Crystal; Symmetry; Case; Theory; Result
rhombohedral Zn₂GaHf₂N₅; No. 160; -; r²SCAN; atomic volume 11.9 Å3/atom
cubic LaYbAl₄; No. 216; -; r²SCAN; "density 5.48 g/cm³; E_hull (compound itself excluded from the hull) 12 meV atom⁻¹; cohesive energy (E_coh) 3.89 eV/atom; total DOS at the Fermi energy 0.55 per eV per atom"
rhombohedral K₂Sr₂NF₃; No. 166; start: HSE06; derived from G₀W₀@HSE06; G0W0 correction to the HSE06 band gap 1.12 eV
trigonal LaCrTeO₆; No. 149; -; r²SCAN; r2SCAN saturation magnetization μ_0M_s 0.00 T
rutile iron(II) fluoride; -; bands: r2scan; constrained RPA (on r2SCAN's bands without spin); "cRPA Hubbard U for the frontier d bands 8.2 eV; intra-atomic exchange parameter J_cRPA for the frontier d states 0.64 eV; frontier d-band interaction-to-bandwidth ratio U/W (cRPA) 2.46"
Li3Fe5Mo2O10; P-1; -; PET-OMat, harmonic, on a structure that the potential relaxed and DFT didn't; "lowest Γ-point optical phonon frequency from a machine-learned potential (negative if imaginary) 106 cm⁻¹; highest Γ-point phonon frequency without LO-TO splitting (machine-learning potential) 640 cm⁻¹; lowest phonon frequency at cell-doubling wavevectors from a machine-learning potential (negative if imaginary) 62 cm⁻¹; MLIP minimum phonon frequency ω_min (negative if imaginary, otherwise 0) 0 cm⁻¹; highest phonon frequency from a machine-learned interatomic potential 641 cm⁻¹; average phonon frequency from a machine-learning interatomic potential 302 cm⁻¹"
CaReSiO5; C2/c; -; r²SCAN; ΔEf -2.59 eV/atom
rhombohedral GdYb₃O₄F; No. 160; -; r²SCAN; "max. atomic moment 6.80 μB; saturation magnetic polarisation Js 0.00 T; E(lowest non-FM order) − E(FM) -5 meV per magnetic atom"
triclinic La₃CI₅; No. 2; -; r2SCAN+rVV10; computed E_gap 0.23 eV
cubic TiVRh₆; No. 225; -; r²SCAN; "density 10.87 g/cm³; E_hull (compound itself excluded from the hull) -1 meV atom⁻¹; cohesive energy (E_coh) 5.80 eV/atom; total DOS at the Fermi energy 0.59 per eV per atom"
monoclinic Rb₂CeO₃; No. 12; -; r2SCAN+rVV10; atomic volume 18.9 Å3/atom
cubic Cs₂HgCdF₆; No. 225; -; DD-r2SCANH with spin-orbit coupling; computed E_gap 6.10 eV
SbI3Br2Cl6; P-1; -; optB86b-vdW; "density 3.71 g/cm³; E_hull (compound itself excluded from the hull) 16 meV atom⁻¹"
cubic La₃Cu₃Bi₄; No. 220; -; HSE; computed E_gap 0.54 eV
monoclinic P₃N₅H₄Br₆; No. 8; -; r2SCAN+D4; computed smallest direct gap 2.91 eV
monoclinic Cu₂ZnO₄; No. 13; -; r²SCAN; atomic volume 11.1 Å3/atom